o-Hf0.5Zr0.5O2 (Pca2₁, polar) with 1.56% of O sites vacant and uncompensated ((001) film, ε_xx = ε_yy = 0%, single SQS cell (Hf16Zr16O63)) was studied in r2SCAN+rVV10 (remark: not checked against measurements), where its orientationally averaged static dielectric constant, clamped cell equals 22.9, its out-of-plane static dielectric constant at fixed strain equals 23.8, its ⟨ε_∞⟩ equals 5.09, its static dielectric constant for E ∥ a (long axis), clamped cell equals 20.2, its constant-strain static dielectric constant, b-axis component equals 24.7 and its static relative permittivity ε_r along the polar c-axis at constant strain equals 23.8.
Ba-doped m-HfO2 (P21/c), 9.38 cat% Ba, with 4.69% compensating O vacancies (zero pressure, one Hf29Ba3O61 SQS) was studied in r2SCAN+rVV10 (remark: not checked against measurements), where its ⟨ε_∞⟩ equals 4.52.
An In atom (bonded to 5 O; 2.78 Å from the defect) at interstitial H (charge -1; as a hydroxyl; nearest metals Zn at 2.5 Å, Zn at 2.5 Å, Zn at 2.6 Å, Ga at 2.7 Å and In at 2.8 Å) in amorphous indium gallium zinc oxide with an atomic ratio of In:Ga:Zn = 1:1:2 was studied in HSE06 on r2SCAN geometries (remark: such values missed their lab check, which had only other elements; a learned potential made the glass; metals trap two of the electrons, and in HSE06 such forms are almost never as stable as charge +1; includes a lasting rearrangement of the glass), where its indium-115 quadrupolar coupling C_Q equals 262 MHz.
Within PBEsol + Boltzmann transport with a constant mean free path, the yttrium molybdenum silicide Y2Mo3Si4 (P21/c) (r2SCAN-optimized geometry with lattice parameters c < a < b) (remark: not checked against measurements) is found to have a relative resistivity change in a transverse magnetic field (orbital effect, averaged over three axes, B times mean free path of 100 T nm) of 4.3 %, a relative resistivity change in a transverse magnetic field (orbital effect, averaged over three axes, B times mean free path of 1000 T nm) of 100 %, an orbital Δρ_∥/ρ_0 averaged over three axes at Bℓ = 100 T·nm of 2.0 % and an orbital Δρ_∥/ρ_0 averaged over three axes at Bℓ = 1000 T·nm of 31 %.
dissociative ionization of gas-phase MoF(OH) by electron impact to give Mo(OH)⁺ + F + 2e⁻ was studied in r2SCAN-D4//ωB97X-D3(BJ) (remark: not checked against measurements), where its thermochemical reaction threshold ΔE(0 K) equals 13.15 eV.
Within r2SCAN+rVV10, hydroxylated β-Ga2O3(010), with 5.8 terminal OH and 5.8 bridging OH per nm², after replacing 2.9 OH per nm² by F (1.37 nm² cell) is found to have a back bonds broken per computational cell of 0.0.
Within r2SCAN ΔSCF, an O atom (neighbours In at 2.12 Å (which has 4 O), In at 2.15 Å (5 O), Zn at 2.15 Å (4 O); 2.22 Å from the defect) at an O vacancy (charge +2; the missing O was bonded to 1 In, 1 Ga and 1 Zn; nearest metals In at 1.8 Å, Zn at 2.1 Å, Ga at 2.5 Å, Zn at 2.8 Å and Zn at 3.1 Å) in low-density amorphous InGaZnO4 (5.24 g/cm³) (remark: not checked against measurements; a learned potential made the glass; includes a lasting rearrangement of the glass; without the cell's charged background, about 0.2 eV higher per unit of positive charge) is found to have an O 1s chemical shift in binding energy, referenced to the average of all O sites in the defect-free film of 0.26 eV.
The reaction Si2H6 → SiH2(SiH3)* + H* (opening one of the surface's Si-Ge bonds) on Si0.5Ge0.5(100)-(2×1), with one H on each dimer atom (1.22 nm² cell) was studied in r2SCAN+rVV10 (remark: not checked against measurements; one random arrangement of the alloy), where its reaction energy from the separated reactants to the adsorbed products equals -0.39 eV.
the gas-phase DEA reaction CaBr2 + e⁻ → CaBr⁻ + Br was studied in ωB97M-V//ωB97X-D3(BJ) (remark: not checked against measurements), where its thermochemical reaction threshold ΔE(0 K) equals 3.07 eV.
gaseous Sb(iBu)3 was studied in PBE0-D3(BJ), where its shortest Sb-C distance, centre to ligand equals 2.170 Å, its longest center-to-ligand Sb-C distance equals 2.180 Å, its intrinsic atomic orbital charge on the central Sb equals 0.64 e and its Bader partial charge on the Sb centre equals 1.01 e.
Within LAK ΔSCF on r2SCAN geometries, a Zn atom (neighbours O at 1.94, 1.94, 2.00 and 2.09 Å; nearest metal Zn at 2.79 Å) in amorphous indium gallium zinc oxide with an atomic ratio of In:Ga:Zn = 1:3:6 (pristine, quenched model 3) (remark: not checked against measurements; a learned potential made the glass) is found to have a Zn 2p chemical shift in binding energy, referenced to the average of all Zn sites in the defect-free film of 0.01 eV.
Within DD-PBE0, interstitial F in amorphous In-Ga-Zn oxide (In:Ga:Zn = 10:1:1) (at a site where it rests at charge -1 as a fluoride ion, with F bonded to In at 2.20 Å, Ga at 2.22 Å, In at 2.25 Å, In at 2.47 Å, Fermi level at the conduction band minimum, against ½F2) (remark: a learned potential made the glass; not checked against measurements; one site in one model; includes a lasting rearrangement of the glass) is found to have an energy required to form the defect in charge state -1 of -2.75 eV.
scandium-doped wurtzite AlN (50% of cation sites) ((0001) film, ε_xx = ε_yy = -2%, single SQS cell (Al24Sc24N48)) was studied in r2SCAN+rVV10 (remark: this method missed its lab check), where its ordinary component of the high-frequency dielectric tensor, E ⊥ c equals 5.29 and its high-frequency relative permittivity ε_∞ along c equals 5.58.
Within DFT-r2SCAN, charge-compensated Gd/Sc co-doped polar orthorhombic HfO2 (Pca2_1) with Gd on 6.25% and Sc on 6.25% of cation sites and vacancies on 3.12% of O sites (zero stress, one Hf28Gd2Sc2O62 SQS supercell, coherent switching, oxygen moving across the cation planes, Pbcm pathway) (remark: the same calculation in r2SCAN+rVV10 missed its lab check; real films switch at far lower fields) is found to have an intrinsic coercive field for forward switching, from the steepest slope of the energy path of 21.3 MV/cm and a backward intrinsic coercive field (maximum-slope estimate from the switching path) of 22.6 MV/cm.
Within ωB97M-V//ωB97X-D3(BJ), the reactant complex of the gas-phase reaction HfCp2Cl2 + SiH(OSiH3)3 → HfHCp2Cl + SiCl(OSiH3)3 (singlet; second reactant: a molecular model of a hydride; surface modeled: silica) (remark: not checked against measurements) is found to have a relative enthalpy at 298 K (vs. separated reactants) of -29.8 kJ mol⁻¹.
Within r2SCAN ΔSCF on r2SCAN+rVV10 geometries, an O atom (bonded to C; one of 3 alike) of intact adsorbed Mo(CO)6 on pristine monoclinic ZrO2(-111) (adsorption density 0.75 nm⁻²) (remark: not checked against measurements) is found to have a core-level O 1s binding-energy shift (relative to O bonded to C in gaseous hexacarbonylmolybdenum) of -1.60 eV, an initial-state part of the O 1s shift (relative to O bonded to C in gaseous hexacarbonylmolybdenum) of -0.54 eV and a final-state (screening) part of the O 1s shift (relative to O bonded to C in gaseous hexacarbonylmolybdenum) of -1.06 eV.
a neutral Xe atom interacting with a neutral Cs atom in vacuum (lowest state found, referenced to the free atoms) was studied in scalar-relativistic r2SCAN (remark: not checked against measurements), where its pair interaction energy at an interatomic distance of 3.75 Å equals 0.083 eV and its pair interaction energy at an interatomic distance of 4 Å equals 0.039 eV.
An O atom (bonded to 3 Ga; to 1 In and 3 Ga without the defect; 3.00 Å from the defect) at an O vacancy holding one H (charge -1; as H on metal; the missing O was bonded to 3 Ga; nearest metals Ga at 1.8 Å, Ga at 1.9 Å, Ga at 2.2 Å, Ga at 3.3 Å and Ga at 3.9 Å) in amorphous In-Ga oxide (In:Ga = 1:5) was studied in DFT-r2SCAN (remark: such values missed their lab check; a learned potential made the glass; metals trap two of the electrons, and in HSE06 such forms are almost never as stable as charge +1), where its nuclear quadrupole coupling constant C_Q of ¹⁷O equals -2.73 MHz and its quadrupole asymmetry parameter η equals 0.75.
Within harmonic transition-state theory on RPBE//rev-vdW-DF2, the elementary step *SiCl3OC(CH3)(CHC(CH3)(O)) → *SiCl2OC(CH3)(CHC(CH3)(O)) + *Cl on the Si termination of IrSi(011) (cell axes b < a < c) is found to have a log₁₀(k_−1/s⁻¹), reverse step, per site with θ = 1 for each reacting adsorbate, T = 300 °C of -5.2 and a base-10 logarithm of the reactive sticking coefficient at 300 °C of -11.6.
the reactant complex of the gas-phase protolysis MoO2Br2 + CH3CH(CH3)OH → MoO2(CH3CH(CH3)O)Br + HBr (total electron spin 0) was studied in ωB97X-D3(BJ), where its entropy relative to the separated reactants at 298 K and 1 bar equals -171.3 J/(mol K) and its Hirshfeld fragment charge (first reactant) equals -0.16 e.
Within harmonic transition-state theory on r2SCAN+rVV10//rev-vdW-DF2, Mo(CH2CHCH2)* + H* → Mo* + CH3CHCH2* on Mo(110) (remark: the same calculation in rev-vdW-DF2 missed its lab check on barriers) is found to have a log10(k_f/s⁻¹) at 200 °C, per site at unit coverages of -0.8, a log10(k_f/s⁻¹) at 300 °C, per site at unit coverages of 1.7, a log10(k_f/s⁻¹) at 400 °C, per site at unit coverages of 3.5 and a log₁₀(k_−1/s⁻¹), reverse step, per site with θ = 1 for each reacting adsorbate, T = 300 °C of 7.8.
H2 adsorbed on bare Ru(10-10) (0.92 nm² cell) was studied in RPBE//r2SCAN+rVV10 (remark: not checked against measurements; its electronic state is in doubt; r2SCAN+rVV10's magnetism here may be an artefact; the adsorbed molecule has a nearly broken bond), where its E_ads of the molecule (negative = bound) equals -0.36 eV.
Te grain-boundary diffusion in fcc Ag along the Σ5 (210)[001] symmetric tilt boundary was studied in RPBE (remark: the same calculation in r2SCAN missed its lab check), where its Q ∥ [1-20] (incl. any defect formation) equals 0.59 eV.
Within DFT-HSE06, lanthanum-doped wurtzite Ga0.75Sc0.25N (4.17% of cation sites) (zero pressure, one Ga34Sc12La2N48 SQS) (remark: not checked against measurements) is found to have a unit-cell dimension a of 3.309 Å and a c-axis length of 5.232 Å.